Computed values

When AsCa2Cu2Sb [P-6m2] is calculated with r²SCAN+SOC (remark: doubtful: the average over energy may be far from the value at the Fermi level itself, and can even change the other way), the N(E) within ~0.4 eV of EF is 0.225 states/eV per atom.
We ran DFT (PBEsol) on a Cl_N center (site 1 of 2) in AuN3Ti4 [P63/mmc] (16.7% Cl) and found that its N(E) within ~0.4 eV of EF is 0.569 states/eV per atom.